Simulation summary

An O atom (bonded to 1 In, 2 Ga and 1 Zn; 3.88 Å from the defect) at an O vacancy (charge 0; the missing O was bonded to 2 In and 1 Ga; nearest metals In at 1.7 Å, In at 1.8 Å, Ga at 2.4 Å, Ga at 3.5 Å and In at 3.7 Å) in InGaZnO$_{4}$ quenched into the amorphous state at 270 K ps⁻¹ was studied in DFT-r2SCAN (remark: not checked against measurements; a learned potential made the glass; includes a lasting rearrangement of the glass; with the core hole its sign may differ), where its ΔE$_{B}$(O 1s, initial state) with respect to the pristine-film O average equals 0.17 eV and its initial-state O 1s core-level shift (CLS) from the same atom's binding energy in the pristine structure equals -0.01 eV.